First-principles data

[r2SCAN] trigonal ordered Cd0.5Zn0.5Se in P3m1: volume = 25.6 Å³ per atom
[PBEsol] monoclinic Al2O6ScY in P2_1/c: calculated band gap = 3.27 eV